First-principles data

r²SCANh run on InGa₇N₈ (space group Cm, no. 8) finished: calculated Eg (with SOC) = 2.62 eV, ρ = 6.30 g/cm^3, energy above the lowest-energy combination of other phases = 30 meV/atom
r²SCAN run on Mg₈Cu₂AgIn₃ (space group Cmmm, no. 65) finished: bulk modulus = 54 GPa